Computed values

Within r2SCAN+rVV10, one Kr atom in hydrogenated amorphous silicon carbonitride (SiCN:H) with 39% H (modelled as Si36N22C28H54) (at one cell's lowest site, centred 2.17 Å from the nearest atom of the undisturbed glass, closest contact Kr to H 2.80 Å) (remark: not checked against measurements; the glass is a bond-switching model) is found to have an E$_{sol}$ (vs. free gas, < 0 if bound) of -0.13 eV and a vibrational zero-point contribution to the solution energy E$_{sol}$ of 0.01 eV. Within HSE06 on r2SCAN geometries, one additional Li atom in an amorphous borosilicate network with four B atoms per 15 Si atoms (q = 0, ensemble mean over amorphous models, lowest-energy site in each) (remark: not checked against measurements; the glass is a bond-switching model; charge or spin leaves the guest in some cells) is found to have a solution energy relative to a free lithium atom of -0.86 eV. A zinc atom occupying a copper lattice site (ZnCu) in copper dialuminide (space group I4/mcm) (element-rich limits at μ$_i$ = μ$_i$(pure element) or where a vacancy formation energy reaches zero, other compounds neglected) was studied in optB86b-vdW on r2SCAN geometries (remark: not checked against measurements), where its Zn impurity formation energy in the Cu-rich limit, referenced to bulk Zn equals 0.54 eV and its Zn impurity formation energy in the Al-rich limit, referenced to bulk Zn equals 0.06 eV. The chlorine interstitial (Cl$_{\mathrm{i}}$) in molybdenum (space group Im-3m) (energetically most favorable site, Cl supplied by HCl precursor, H$_2$ given off) was studied in PBEsol on rescaled r2SCAN geometries (remark: not checked against measurements), where its energy of solution ΔE$_{sol}$ (ZPE not included) equals 6.72 eV and its solution energy including r2SCAN zero-point energy equals 6.75 eV. Within r2SCAN, a magnesium atom occupying a tungsten lattice site (MgW) in tungsten silicide (space group I4/mmm) (remark: not checked against measurements; may not be converged with the cell's size) is found to have a dissolution energy of Mg with elemental bulk Mg and W as reference states of 3.13 eV. Within r2SCAN on r2SCAN+rVV10 geometries, one NO molecule in hydrogenated amorphous silicon carbonitride (a-SiCN:H, 21 at.% H, Si$_{46}$N$_{32}$C$_{26}$H$_{28}$ cell) (most stable site in a single supercell, center 2.41 Å from the nearest unperturbed host atom, shortest guest–host distance d(N–H) = 2.19 Å) (remark: not checked against measurements; the glass is a bond-switching model; the search can miss sites where the gas takes an electron or reacts; for the intact gas, which may also react with the glass) is found to have an E$_{sol}$ (vs. free gas, < 0 if bound) of -0.12 eV. Within RPBE on rescaled r2SCAN geometries, interstitial O in RuAl (space group Pm-3m) (most stable site, O next to 2 Al and 4 Ru, O taken from H2O with release of H2) (remark: not checked against measurements) is found to have an energy of solution ΔE$_{sol}$ (ZPE not included) of 2.09 eV and a solution energy including r2SCAN zero-point energy of 1.89 eV. I trapped at a vacancy of N in TiN (space group Fm-3m) (I next to 6 Ti and 12 N, including the vacancy's formation, I taken from HI with release of H2, removed N referred to the pure element) was studied in PBEsol on rescaled r2SCAN geometries (remark: not checked against measurements; the small cell strains the trapped impurity, raising its energy), where its energy of solution ΔE$_{sol}$ (ZPE not included) equals 10.89 eV and its solution energy including r2SCAN zero-point energy equals 10.92 eV. an interstitial Cu atom in phosphosilicate glass with P/Si ratio 1/8 (q = 0, ensemble mean over amorphous models, lowest-energy site in each) was studied in r2SCAN+rVV10 on r2SCAN geometries (remark: not checked against measurements; the glass is a bond-switching model), where its formation energy in the Cu-rich limit (bulk Cu reference) equals 2.86 eV and its solution energy relative to a free copper atom equals -1.28 eV. A sodium atom occupying a silicon lattice site (NaSi) in pentatitanium trisilicide (space group P6$_3$/mcm) (element-rich limits at μ$_i$ = μ$_i$(pure element) or where a vacancy formation energy reaches zero, other compounds neglected) was studied in PBEsol on r2SCAN geometries (remark: not checked against measurements), where its Na impurity formation energy in the Ti-rich limit, referenced to bulk Na equals 3.59 eV and its Na impurity formation energy in the Si-rich limit, referenced to bulk Na equals 5.83 eV. The bound Cl–vacancy pair, with the vacancy on the Sc site, in scandium trialuminide (space group Pm-3m) (Cl coordinated by 12 Al, vacancy formation energy included, Cl from HCl releasing H$_2$, removed Sc referenced to elemental Sc) was studied in RPBE on rescaled r2SCAN geometries (remark: not checked against measurements), where its energy of solution ΔE$_{sol}$ (ZPE not included) equals 3.92 eV and its solution energy including r2SCAN zero-point energy equals 3.90 eV. One triplet O2 molecule in amorphous SiOCN containing 11 atomic percent hydrogen (modeled as Si$_{40}$O$_{40}$N$_{18}$C$_{10}$H$_{14}$) (most stable site in a single supercell, center 2.8 Å from the nearest unperturbed host atom, shortest guest–host distance d(O–H) = 2.66 Å) was studied in PBE0-D3(BJ) on r2SCAN+rVV10 geometries (remark: not checked against measurements; the glass is a bond-switching model; the search can miss sites where the gas takes an electron or reacts), where its E$_{sol}$ (vs. free gas, < 0 if bound) equals -0.22 eV. Within DD-PBE0 on r2SCAN geometries, interstitial Mg in amorphous MgSiO$_3$ (q = 0, ensemble mean over amorphous models, lowest-energy site in each) (remark: not checked against measurements; a learned potential made the glass) is found to have a solution energy relative to a free magnesium atom of -1.77 eV. Within HSE06 on r2SCAN geometries, interstitial Al in amorphous TiO$_2$ (net charge +3, Fermi energy at midgap, cell average over ground-state sites) (remark: not checked against measurements; a learned potential made the glass) is found to have a solution energy relative to a free aluminum atom of -10.49 eV. Within r2SCAN+rVV10, one Kr atom in a-SiO$_2$ after densification (most stable site in a single supercell, center 2.97 Å from the nearest unperturbed host atom, shortest guest–host distance d(Kr–O) = 3.09 Å) (remark: not checked against measurements; the glass is a bond-switching model) is found to have an E$_{sol}$ (vs. free gas, < 0 if bound) of -0.22 eV and a vibrational zero-point contribution to the solution energy E$_{sol}$ of 0.01 eV. Interstitial Al in Ta4N5 (space group I4/m) was studied in r2SCAN (remark: not checked against measurements), where its Al defect formation energy (reference: elemental bulk Al) equals 0.43 eV. Within DD-PBE0 on r2SCAN geometries, interstitial Pb in amorphous InGaZnO$_4$ (net charge +3, Fermi energy at midgap, cell average over ground-state sites) (remark: not checked against measurements; a learned potential made the glass) is found to have a solution energy relative to a free lead atom of -4.07 eV. The N–vacancy complex in zirconium (space group P6$_3$/mmc) (vacancy creation plus N insertion from a N$_2$ gas reservoir, N–Zr coordination number 5) was studied in r2SCAN+rVV10 on rescaled r2SCAN geometries (remark: not checked against measurements; a site further from the vacancy may bind it more), where its energy of solution ΔE$_{sol}$ (ZPE not included) equals -1.35 eV and its solution energy including r2SCAN zero-point energy equals -1.34 eV. One Ne atom in amorphous Si4O5N2 (at one cell's lowest site, centred 2.79 Å from the nearest atom of the undisturbed glass, closest contact Ne to O 2.82 Å) was studied in r2SCAN on r2SCAN+rVV10 geometries (remark: not checked against measurements; a learned potential made the glass), where its E$_{sol}$ (vs. free gas, < 0 if bound) equals -0.04 eV. Within r2SCAN, an Sc-atom interstitial in amorphous SiCN:H film material with hydrogen concentration of 39 at.% (net charge +2, Fermi energy at midgap, cell average over ground-state sites) (remark: not checked against measurements; the glass is a bond-switching model; the glass settled further in some cells) is found to have a formation energy in the Sc-rich limit (bulk Sc reference) of 1.50 eV and a solution energy relative to a free scandium atom of -2.51 eV. One Ne atom in non-crystalline AlN (most stable site in a single supercell, center 2.05 Å from the nearest unperturbed host atom, shortest guest–host distance d(Ne–N) = 2.55 Å) was studied in r2SCAN+rVV10 (remark: not checked against measurements; a learned potential made the glass; bonds of the glass change), where its E$_{sol}$ (vs. free gas, < 0 if bound) equals 0.62 eV and its vibrational zero-point contribution to the solution energy E$_{sol}$ equals 0.04 eV. an extra Cs atom in organosilicate glass (SiCOH) with CH$_2$ as a quarter of its bridges (net charge +1, Fermi energy at midgap, cell average over ground-state sites) was studied in PBEsol on r2SCAN geometries (remark: not checked against measurements; the glass is a bond-switching model), where its formation energy in the Cs-rich limit (bulk Cs reference) equals -1.59 eV and its solution energy relative to a free cesium atom equals -2.37 eV. A molybdenum atom occupying a niobium lattice site (MoNb) in niobium(III) nitride (space group P-6m2) was studied in RPBE on r2SCAN geometries (remark: not checked against measurements), where its dissolution energy of Mo with elemental bulk Mo and Nb as reference states equals 1.23 eV. Within r2SCAN+rVV10 on rescaled r2SCAN geometries, interstitial F in TiSi2 (space group Fddd) (most stable site, F taken from HF with release of H2) (remark: not checked against measurements) is found to have an energy of solution ΔE$_{sol}$ (ZPE not included) of 2.60 eV and a solution energy including r2SCAN zero-point energy of 2.54 eV.